DFT results

According to DFT-HSE06, substitutional titanium on the hafnium site next to hydrogen at an interstitial site (Ti_Hf–H_i) in hafnium dioxide (Pca21) (charge -2, spin 1/2, about C1 symmetry, nucleus: Ti with 7 O at 2.08 to 2.47 Å, part of the defect and with the most spin) (remark: the electron may be partly the host's own) has a spin-up minus spin-down electron count in the atom's Voronoi cell of 0.920 electrons, a s-projected spin magnetization within the atom's PAW sphere of 0.005 electrons, a spin-up minus spin-down p occupation in the atom's PAW sphere of 0.006 electrons and an atomic d spin population ρd (PAW sphere) of 0.886 electrons. At the DD-PBE0 on HSE06 geometries level, Cl on C's site next to vanadium (V, which isn't a vacancy) on Si's site in 4H-SiC (P63mc) (4H polytype, charge +1, spin 3/2, on the quasi-cubic site of C and the quasi-cubic site of Si, about Cs symmetry, nucleus: Si with 4 C at 1.85 to 1.93 Å, 2.69 Å from the atom with the most spin) shows a spin-up minus spin-down electron count in the atom's Voronoi cell of 0.019 electrons.